1. CaHfTeO6 (No. 163): r2SCAN minimum Te–O interatomic distance 1.93 Å, minimum Hf–O interatomic distance 2.09 Å, minimum Ca–O interatomic distance 2.41 Å
2. Cs3SrSn2Cl9 (No. 164): r2SCAN+rVV10 minimum Sn–Cl interatomic distance 2.77 Å, minimum Sr–Cl interatomic distance 2.81 Å, minimum Cs–Cl interatomic distance 3.90 Å
3. Y3ScSb2 (No. 71): r2SCAN+rVV10 minimum Y–Sc interatomic distance 3.11 Å, minimum Sc–Sb interatomic distance 3.12 Å, minimum Y–Sb interatomic distance 3.13 Å
4. C16H14N4S2 (No. 7): r2SCAN+rVV10 minimum C–H interatomic distance 1.08 Å, minimum C–N interatomic distance 1.33 Å, shortest C–C bond length 1.38 Å, minimum C–S interatomic distance 1.76 Å
5. KErTe4 (No. 125): r2SCAN+rVV10 shortest Te–Te bond length 2.80 Å, minimum Er–Te interatomic distance 3.17 Å, minimum K–Te interatomic distance 3.60 Å
6. Cs3Rh2O6 (No. 148): r2SCAN minimum Rh–O interatomic distance 1.98 Å, minimum Cs–O interatomic distance 2.92 Å
7. Ca3ZnO (No. 221): r2SCAN minimum Ca–O interatomic distance 2.40 Å, minimum Ca–Zn interatomic distance 3.40 Å
8. Ba2(CO3)F2 (No. 60): r2SCAN minimum C–O interatomic distance 1.29 Å, minimum Ba–F interatomic distance 2.62 Å
9. MnZrS4 (P2/m): r2SCAN+rVV10 minimum Mn–S interatomic distance 2.38 Å, minimum Zr–S interatomic distance 2.54 Å
10. Y3Mg2RhPt2Zn (No. 38): r2SCAN minimum Rh–Zn interatomic distance 2.59 Å, minimum Mg–Rh interatomic distance 2.69 Å, minimum Mg–Pt interatomic distance 2.81 Å, minimum Y–Rh interatomic distance 2.86 Å, minimum Y–Pt interatomic distance 2.96 Å
11. C13H6Br2ClN2O3Re (No. 2): r2SCAN+rVV10 minimum Re–Cl interatomic distance 2.50 Å
12. Mg2In5Bi4 (No. 10): r2SCAN+rVV10 minimum Mg–Bi interatomic distance 3.10 Å, shortest In–In bond length 3.22 Å, minimum Mg–In interatomic distance 3.24 Å
13. SrIrO3 (No. 15): r2SCAN minimum Ir–O interatomic distance 2.01 Å, minimum Sr–O interatomic distance 2.54 Å
14. Sc2HfNbO (No. 123): r2SCAN minimum Sc–O interatomic distance 2.18 Å, minimum Hf–O interatomic distance 2.27 Å, minimum Hf–Nb interatomic distance 3.08 Å
15. SrIr2Ga2B (No. 123): r2SCAN minimum Ir–B interatomic distance 2.08 Å, minimum Ir–Ga interatomic distance 2.63 Å, minimum Sr–B interatomic distance 2.93 Å
16. LaNiIn3 (No. 107): r2SCAN minimum Ni–In interatomic distance 2.47 Å, minimum La–In interatomic distance 3.38 Å